Calculated properties

Q: What does DFT (PBEsol) give for a free-standing 2D crystal of VTiO₄?
A: The largest atomic spin magnetic moment is 0.919 Bohr magnetons.

Task: estimate the r²SCAN+rVV10 result for a sheet of WMoS4 (Pmmn) (2 layers).
Answer: CBM depth below vacuum 4.2 eV

Task: estimate the DFT (PBEsol) result for HfNa₈O₆ (R3̄, No. 148).
Answer: volumetric mass density 3.975 g/cm^3, mean distance to the closest neighbouring atom 2.224 Å, lattice parameter a 6.262 Å, unit-cell parameter c 16.92 Å and mean nearest-neighbour (NN) distance of sodium for a coordination number of 4 2.361 Å

Q: What does MACE-MPA-0 (machine-learned potential) give for a neutral O vacancy defect (VO) (site 4 of 4) in Ca₂GeO₄ (P2₁/c, No. 14) (28-atom cell, chemical potentials of the pure elements)?
A: The E_form is 3.8 eV.

Task: estimate the r2SCAN meta-GGA result for a Ge atom occupying a Ga lattice site (GeGa) (site 3 of 5) in AlGa₅As₄Sb₂ (P1, No. 1) (site fraction 1/10).
Answer: lattice parameter a 4.149 Å, cell parameter along the b axis 7.184 Å, unit-cell parameter c 10.93 Å, average nearest-neighbor distance at the 4-coordinate dopant site 2.558 Å and relative change in mean atomic volume 1.290 %

Q: What does DFT (PBEsol) give for MgZnSi2As4 (I-4)?
A: The formation energy is -0.2 eV per atom.

Task: estimate the PBE+D3 result for GaIn₂AsSb₂(010) (Imm2, No. 44) (13.5 Å thick).
Answer: surface energy per unit area 0.5 J/m2

Q: What does PET-OMAD-S (machine-learned potential) give for a neutral Nb self-interstitial (Nbᵢ) in WNbTe₄ (P6̄m2, No. 187) (24-atom cell, chemical potentials of the pure elements) (remark: doubtful: it includes the strain energy of another functional's geometry)?
A: The E_form is 1.4 eV.

Q: What does DFT (PBE) give for the (11-20) surface of GaBP2 (R3m) (5.2 Å film)?
A: The vacuum work function is 4.9 eV.

Q: What does DFT (PBEsol) give for VTi₂N₃(001) (I4/mmm, No. 139) (12.5 Å thick)?
A: The surface energy per unit area is 1.2 J/m2.

Task: estimate the rev-vdW-DF2 result for a Zr atom occupying a La lattice site (ZrLa) in TiLaNO₂ (I2₁2₁2₁, No. 24) (site fraction 1/6) (remark: doubtful: it includes the strain energy of another functional's geometry).
Answer: substitutional energy 1.7 eV

Q: What does PW91 give for the (11-20) surface of Zr2NC (R-3m) (8.2 Å film)?
A: The theoretical electronic band gap is 0.0 eV.